Q: What does PBE+D3(BJ) give for 14H-SiC (P3m1) (+1.6% biaxial strain in the (0001) plane, other dimensions held)?
A: The computed E_g (direct) is 2.906 eV.
Experimentally, unstrained SiC (3C, F-43m) has a smallest direct gap of 6.0 eV (298 K).

Task: estimate the optB88-vdW result for NbWMoS6 (Cm) ((100) biaxial strain, ε = +2%).
Answer: computed band gap E_g 0.0 eV